When orthorhombic HfB2O5 in Pbcn is calculated with r2SCAN, the ε_∞ is 3.05, the frequency of the lowest-lying optic mode at the zone centre is 57 cm⁻¹ and the frequency of the highest optical mode at the Γ point (LO–TO splitting included) is 1518 cm⁻¹.
We ran r2SCANh on MgZnIn4Ge2N8 in Pm and found that its ε_∞ is 5.77, its frequency of the lowest-lying optic mode at the zone centre is 93 cm⁻¹ and its frequency of the highest optical mode at the Γ point (LO–TO splitting included) is 760 cm⁻¹.
When cubic Nb4AgLi3O12 in Im-3 is calculated with HSE06, the ε_∞ is 5.47, the frequency of the lowest-lying optic mode at the zone centre is -171 cm⁻¹ and the frequency of the highest optical mode at the Γ point (LO–TO splitting included) is 872 cm⁻¹.
When tetragonal InFe2CuSe4 in I-42m is calculated with PBEsol+U, on the structure from r2SCAN+U, the ε_∞ is 9.65.